Calculated properties

- Cd3TeSe2 [Cmc21]: r2SCAN optical dielectric constant calculated with r2SCAN 6.72
- BaCoO2 [P3121]: HSE06 calculated smallest direct gap 2.61 eV
- Ag2TiTeO6 [R3]: r2SCAN (remark: no self-trapped carrier was found) electron self-trapping energy 0.00 eV, self-trapping energy of a metal- or metalloid-centered electron polaron 0.00 eV
- LaPd6As4 (10-11) [P-6m2]: r2SCAN surface energy γ 0.86 J/m²
- Li5Cu2Ge2 [P-3m1]: r2SCAN+rVV10 (remark: with most of the surface rearranged) elongation of the equilibrium crystal shape 1, equilibrium crystal shape (ECS) flatness 1.63, dominant facet family's share of the equilibrium crystal shape (ECS) area 44 %, Wulff-shape surface energy Σγ_hkl A_hkl/ΣA_hkl 0.804 J/m², nanoparticle formation energy (size 5 nm) -0.216 eV per atom, particle sphericity from the Wulff construction 0.87
- Pt11InGe24 [P2/m]: r2SCAN E_f -0.27 eV per atom
- Ca12ThTi11(BO3)24 [P-1]: r2SCAN E_f -3.06 eV per atom
- Hf3ZrN2 [C2/m], (10-1) surface: the study of adsorption in HSE06+D4 (starting from r2SCAN's structures) E_ads(H) from HSE06+D4 -1.71 eV
- Cd2MnO4 [Pbam]: r2SCAN+rVV10 atomic volume 11.3 Å³/atom
- ordered Bi2Te1.5S1.5 [R3m]: vdW-DF3-opt2 theoretical density 7.27 g cm⁻³, energy relative to competing phases 11 meV atom⁻¹
- double perovskite Ba2MnMoO6 (1 1 0): r2SCAN+U E_ads(H) on an anion -0.94 eV
- α-BiNbO4: r2SCAN theoretical density 7.23 g cm⁻³, energy relative to competing phases -37 meV atom⁻¹, cohesive energy 5.63 eV per atom; vs experimental value: BiNbO4 (phase not stated): density = 7.297 g/cm³ (from XRD lattice parameters)
- Mg2ZnS3 (0 1 0) [Cc]: DD-RSH-CAM, as a correction to r2SCAN electron affinity (EA) from the DD-RSH-CAM hybrid functional 2.68 eV, DD-RSH-CAM ionization potential of the most stable surface 7.70 eV
- Ag4CdGe2S7 [Cc]: HSE06 calculated smallest direct gap 1.92 eV, bandgap calculated with spin–orbit coupling (SOC) 1.84 eV
- La2Cu3Zn2 [Cmcm]: r2SCAN+rVV10 modulus of elasticity in shear 13 GPa, Young's modulus (Y) 37 GPa
- Nd3FeO6 (1 1 0) [Cmc21]: r2SCAN surface energy γ 1.03 J/m²
- Cu2VO3(AsO4) [P-1]: r2SCAN+U+rVV10 bulk modulus 60 GPa
- Co2TiIn (1 1 0) [Fm-3m]: RPBE hydrogen adsorption energy calculated with the RPBE functional -0.72 eV, RPBE-calculated adsorption energy E_ads for OH -0.799 eV, RPBE ΔΔE_ads (H − OH) 0.08 eV
- SnTaO3 [C2], point defect Ni(i): the study of a defect (r2SCAN, against HSE06's band edges) E_form (mid-gap Fermi level, growth conditions favoring the defect) -0.29 eV, ΔE_f of the interstitial (E_F at mid-gap, μ of the pure element) -0.71 eV
- Cu2HgSiTe2Se2 [C2], point defect N(i): the study of a defect (r2SCAN+rVV10, against HSE06's band edges) E_form (mid-gap Fermi level, growth conditions favoring the defect) 3.93 eV, ΔE_f of the interstitial (E_F at mid-gap, μ of the pure element) 1.82 eV
- Mg2ZnO3 [P-3m1]: HSEsol atomic volume 9.2 Å³/atom
- MnNb4S8 [P63/mmc]: r2SCAN modulus of elasticity in shear 49 GPa, Young's modulus (Y) 117 GPa
- CuHg2GaSe4 [I-4]: r2SCAN net spin moment 0.00 μB per atom
- La3Ir2Cu (0 0 1) [Pnma]: RPBE (remark: on (001), next to La) ΔE‡(N2* dissociation, RPBE) 0.86 eV, RPBE energy barrier for dissociative chemisorption of N2(g) 0.41 eV, DFT-RPBE energy of side-by-side N2 dissociation products -1.47 eV, N2 dissociation TS energy (RPBE) 0.406 eV